{"formula": "AsBa₈Ge₂P", "sg": "I4/mmm", "xc": "mBEEF", "electronic DOS in a window of about ±0.4 eV centered on the Fermi energy [states/eV per atom]": 0.505}
{"formula": "Al₂NY₆", "sg": "Fm3̄m", "xc": "HSE06 hybrid DFT", "remark": "doubtful: it includes the strain energy of another functional's geometry", "E_form [eV atom⁻¹]": -0.6}
{"formula": "Au₂RhSc", "sg": "I4/mmm", "xc": "HSE06 hybrid DFT", "computed energy band gap [eV]": 0.0}
{"formula": "CuMg₂Pt", "sg": "Fm3̄m", "xc": "EAM (force field)", "frequency of the lowest Γ-point optical mode (negative values denote imaginary frequencies) [cm-1]": 127.9}